First-principles data

anatase TiO<sub>2</sub> by r2SCAN meta-GGA -> mean electron mass 0.63 m_e; vs lab value: electron mass = 1 m_e (anatase, approximate)
ordered Cd<sub>0.8</sub>Hg<sub>0.2</sub>Te in Cm by DFT (PBEsol) -> mean electron mass 0.03 m_e
Ti<sub>2</sub>SnPb<sub>3</sub>O<sub>9</sub> in Cm, +0.5% [010] uniaxial strain by LDA+U (remark: doubtful: the cell may not be fully relaxed) -> mean electron mass 1.34 m_e
PtHfS<sub>4</sub> in P3m1 by LDA (VWN) -> mean electron mass 0.54 m_e